{"formula": "Al3GaP4", "sg": "#215", "case": "Vac_P (q = 0) center, 32-atom cell", "xc": "r²SCAN", "total magnetic moment per cell [μ_B]": 0.998, "maximum local spin moment [μ_B]": 0.175}